{"formula": "Na adatom on free-standing single-layer 1H-MoS2 under 2% biaxial tensile strain, with one S vacancy in the top face and one in the bottom face as close as possible", "case": "at its adsorption site", "xc": "r2SCAN+rVV10", "remark": "this method missed its lab check", "distance of the atom from the monolayer mid-plane [Å]": 2.83}
{"formula": "gaseous CBr2I⁻", "case": "singlet, anion of: dibromoiodomethyl radical", "xc": "ωB97X-D3(BJ)", "Hirshfeld charge of the carbon atom [e]": -0.25, "net charge on each Br atom from Hirshfeld population analysis [e]": -0.24, "Hirshfeld charge of the iodine atom [e]": -0.27}
{"formula": "wurtzite-type AlN with indium substituted on 50% of the cation sites", "case": "relaxed lattice parameters and positions (zero stress), one Al24In24N48 SQS, no configurational averaging", "xc": "DFT-HSE06", "longitudinal sound velocity v33^D [km/s]": 7.61}
{"formula": "bare α-quartz SiO2(0001), closed by siloxane bridges", "case": "band of the Si-N stretch of N bonded to two C and two Si (mixed with the N-C stretch of CH2 bonded to C and N; one mode per cell) at the reacting site after the step Hf(NEtMe)4 → Hf(NEtMe)3* + NEtMe*, cell area 1.4 nm²", "xc": "r2SCAN+rVV10", "remark": "not checked against measurements; the product may have lower forms; less sure, as it couples to atoms that were held", "IIR per cell (E ⊥ surface) [km/mol]": 57}